The band of the symmetric C-H stretch of CH3 bonded to C (one mode per cell) at the reacting site after the step O-H* + SiMe3(OEt) → O-SiMe2(OEt)* + CH4 on hydroxylated (101) face of α-cristobalite SiO2 with 4.9 OH nm⁻² present as single silanols (cell area 1.6 nm²) was studied in rev-vdW-DF2 (remark: the product may have lower forms), where its mean length of the bonds involved in the stretch equals 1.101 Å.